Simulation summary

Calculations on Sr₂SnPbO₆ (space group Cm) with DFT (PBEsol) yield a static dielectric constant of 12.3.